Nb2Pd3Se8 (Pbam), -1% equibiaxial strain in (001) | r2SCAN | hole mass (harmonic mean over directions) 0.714 m_e | energy relative to the unstrained cell 0.951 meV/atom | mean in-plane stress, positive in tension -0.549 GPa
SnMg2SiO6 (Cc) | PBEsol | formation energy -2.44 eV/atom
Sn3TiS8 (R-3m), cell parameters taken from ZrSn3S8 | PBE (remark: without LO-TO splitting) | highest zone-center phonon frequency 307 cm-1
AlGaNa2O4 (P-3m1) | PBE+U | calculated smallest direct gap 1.512 eV
Y3TaO7 (C2221), +1% uniaxial strain along [010] | PBEsol | hole mass (harmonic mean over directions) 1.832 m_e | energy relative to the unstrained cell 0.906 meV/atom | uniaxial stress, positive in tension 2.400 GPa
Al2InAsSb2 (Cm) | WC (remark: doubtful: it includes the strain energy of another functional's geometry) | formation energy -0.19 eV/atom
NbTa2HfO8 (Imm2), +1.6% equibiaxial strain in (100) | PBE | density of states within about 0.4 eV of the Fermi level 0.384 states/eV per atom | energy relative to the unstrained cell 9.304 meV/atom | mean in-plane stress, positive in tension 7.557 GPa
Sn2CGe (Pmm2) | PET-OMAD-S (machine-learned potential) | volume 21.7 Å³/atom
ZnMg2O3 (P-6m2) | PBEsol | formation energy -2.27 eV/atom
wurtzite CdSe | PBEsol | lowest optical phonon at the zone centre (negative if imaginary) 33.01 cm⁻¹
HfTiN2 (Pmmn), +1.5% biaxial strain in the (001) plane | PET-OMAD-S (machine-learned potential) | volume 10.6 Å³/atom
V4SrNa2O12 (P4/nbm), +3% [110] uniaxial strain | PBEsol | mean transverse strain -0.900 %